Computed values

## Sr₃HfAl₂O₉ in P-3m1, neutral V(O) defect (next to 1 Al and 1 Hf), 45-atom cell, from the pure elements
WC results
remark: doubtful: it includes the strain energy of another functional's geometry
formation energy E_f: 0.63 eV